DFT results

When Co interstitial in a-GeSe₂ (most stable site in each amorphous cell, cell-averaged) is calculated with HSE06 on r2SCAN geometries (remark: not checked against measurements; a learned potential made the glass; an electronic state is unsure; the guest binds to a flaw of the glass in some cells; charge or spin leaves the guest in some cells; this method may prefer other sites), the transition level above valence band (0/-1) is 1.44 eV.
We ran r2SCAN+rVV10//rev-vdW-DF2 on an adlayer of Cp on Si-terminated TiSi(210) (axes b < c < a) (supercell area of 1.95 nm²) (remark: not checked against measurements; a forced packing, past saturation) and found that its mean formation energy per adsorbate (4.6 per nm², against CH4(g) and H2(g)) is 6.45 eV.
We ran LDA on r2SCAN+rVV10 geometries on a freestanding (001)-oriented monoclinic HfO₂ (P21/c) thin film with a thickness of 6 cation layers (2×1 cell, bare, doped with 1 La for Hf and 1 interstitial H per 53 Å² cell, dopants in the middle layers) (remark: not checked against measurements) and found that its solution energy (taking up hexagonal La2O3 and H2O and giving off monoclinic HfO2) is 0.754 eV per La and its magnitude of the change on doping in the vacuum-level step is 0.21 eV.
We ran r2SCAN meta-GGA on an O atom (bonded to 2 In and 2 Zn; 3.55 Å from the defect) at an O vacancy holding one H (charge +1; as H on metal; the missing O was bonded to 2 In and 2 Zn; nearest metals In at 2.1 Å, Zn at 2.2 Å, Zn at 2.6 Å, In at 2.6 Å and Zn at 3.3 Å) in amorphous indium zinc oxide with an atomic In:Zn ratio of 2:1 (remark: not checked against measurements; a learned potential made the glass; without the cell's charged background, about 0.2 eV higher per unit of positive charge; with the core hole its sign may differ) and found that its initial-state O 1s binding-energy shift (relative to its element's mean in the defect-free film) is -0.20 eV and its initial-state O 1s binding-energy shift (relative to the same atom without the defect) is 0.17 eV.
We ran r2SCAN+rVV10 on Pca2_1 ZrO₂:(Y,Sc) with 6.25% Y and 6.25% Sc on the cation sublattice and 3.12% charge-compensating V_O on the O sublattice (0 GPa, Zr₂₈Y₂Sc₂O₆₂ quasirandom supercell, single configuration, single domain, 1-axis on the long axis, 3-axis on the polarization vector as defined from cubic fluorite) (remark: not checked against measurements; a more distorted form of the stress-free polar phase is lower) and found that its elastic constant C44 is 71 GPa, its elastic constant C55 is 66 GPa and its elastic constant C66 is 97 GPa.
We ran B2GP-PLYP-D3(BJ)//ωB97X-D3(BJ) on gaseous MoO2H (name: hydridodioxomolybdenum) (remark: not checked against measurements; spin-contaminated) and found that its anion vertical detachment energy is 2.93 eV.
We ran RPBE ΔSCF on r2SCAN+rVV10 geometries on an F atom (bonded to 2 W of the surface) of the adsorbed product of the step MoF6 → MoF5* + F* on clean W(110) (adsorption density 0.88 nm⁻²) (remark: not checked against measurements; the product may have lower forms) and found that its core-level F 1s binding-energy shift (relative to F bonded to Mo in gaseous MoF6, after adding the adsorbate-free surface's work function) is -3.92 eV.
We ran HSE06 on r2SCAN geometries on an O atom (bonded to 1 In and 2 Ga at 1.84 to 2.09 Å) in InGaZnO₄ quenched into the amorphous state at 270 K ps⁻¹ (defect-free quenched configuration #5) (remark: such values missed their lab check; a learned potential made the glass) and found that its quadrupole coupling C_Q of ¹⁷O is 5.71 MHz.
We ran ωB97X-D3(BJ) on the gas-phase reaction Si(CH3)3(N(CH3)2) + SiH(OSiH3)3 → Si(CH3)3(Si(OSiH3)3) + HN(CH3)2 (second reactant: a molecular model of a hydride; surface modeled: silica) and found that its Si-Si distance (new bond in the first product) is 2.32 Å, its Si-Si Mayer bond order (new bond in the first product) is 0.89, its Hirshfeld charge on the Si at the reaction site in the first product is 0.30 e, its H-N distance (new bond in the second product) is 1.01 Å and its H-N Mayer bond order (new bond in the second product) is 0.98.
When Nb on Mg's site in MgO in Fm-3m (charge +3, no free-carrier scattering, 1e20 defects/cm³) is calculated with HSE06 (partly with r2SCAN force constants) + T-matrix and Boltzmann transport (remark: the same calculation in r2SCAN missed its lab check on dopants that give free carriers; the defect's scattering is probably a little low), the mean phonon-defect scattering rate (2 THz) is 1.3 ns⁻¹, the mean phonon-defect scattering rate (3 THz) is 8.9 ns⁻¹, the mean phonon-defect scattering rate (4 THz) is 71 ns⁻¹, the mean phonon-defect scattering rate (6 THz) is 170 ns⁻¹, the mean phonon-defect scattering rate (8 THz) is 170 ns⁻¹ and the mean phonon-defect scattering rate (12 THz) is 230 ns⁻¹.
When Ti₂Ni₂In in P4₂/mnm (r²SCAN geometry) is calculated with PBEsol + Boltzmann transport with a constant mean free path (remark: not checked against measurements), the transverse orbital magnetoresistance Δρ/ρ (averaged over three axes, with field times mean free path at 100 T nm) is 2.3 %, the transverse orbital magnetoresistance Δρ/ρ (averaged over three axes, with field times mean free path at 1000 T nm) is 36 %, the longitudinal orbital magnetoresistance Δρ/ρ (averaged over three axes, with field times mean free path at 100 T nm) is 1.5 % and the longitudinal orbital magnetoresistance Δρ/ρ (averaged over three axes, with field times mean free path at 1000 T nm) is 20 %.
We ran RPBE on r2SCAN geometries on Sb on Cu's site at the intrinsic stacking fault on (111) in Cu in Fm-3m (remark: not checked against measurements) and found that its segregation energy (on the site nearest the fault plane, negative if bound) is -0.105 eV.
We ran HSE06 ΔSCF on r2SCAN+rVV10 geometries on a C atom (in C2H6Al; bonded to 3 H and Al; C-Al 2.00 Å) of reacted AlMe2Cl (split into C2H6Al (on O) and Cl (on Zn)) on hydroxylated wurtzite ZnO(0001) (5.6 bridging OH/nm²) (adsorption density 0.92 nm⁻²) (remark: its lab check passed, but had no case like this; the slab has an unscreened polarization field; the slab's own field lowers the top's lines by roughly 0.2 eV against the substrate's; other products may be lower) and found that its core-level C 1s binding energy (from the vacuum level of the adsorbate-free surface, calibrated to one measured line) is 286.63 eV.
We ran r2SCAN meta-GGA on a scandium vacancy defect (Vac_Sc) in cubic Sc₂O₃ (lowest-energy configuration for each charge state) (remark: the supercell may bias an open shell's anisotropy; not checked against measurements) and found that its lowest principal value of the elastic dipole (positive if it expands the crystal) (charge 0) is -4.1 eV, its middle principal value of the elastic dipole (positive if it expands the crystal) (charge 0) is 6.7 eV and its highest principal value of the elastic dipole (positive if it expands the crystal) (charge 0) is 9.2 eV.
When the gallium–hydrogen complex (Ga_Al–Hᵢ) in alpha-Al₂O₃ (charge -1, C3 symmetry, atom: the defect's H, with 1 Ga and 1 Al as neighbours) is calculated with r2SCAN meta-GGA, the bond angle Ga-H-Al is 180 degrees.
When the reaction [C4H10O3Si]H* + Ru(EtCp)2 → [C4H10O3Si]Ru(EtCp)* + EtCpH (Ru(EtCp)2 = bis(ethylcyclopentadienyl)ruthenium) at a full inhibitor layer of butyltrihydroxysilane (bound by Si(nBu)(OH)3 → SiC4H11O3* + ½ H2; 5.6 per nm²), less one molecule per cell, on bare TiN(100) (1.78 nm² cell, gas at 10 Pa) is calculated with transition-state theory on r2SCAN+rVV10 (remark: not checked against measurements; from a constrained structure, not a true saddle; the final products' energy is unknown; with estimated vibrations), the log10 of the net rate per site in s⁻¹, ignoring competing reactions (150 °C) is -64.8, the log10 of the net rate per site in s⁻¹, ignoring competing reactions (250 °C) is -52.6 and the log10 of the net rate per site in s⁻¹, ignoring competing reactions (350 °C) is -44.3.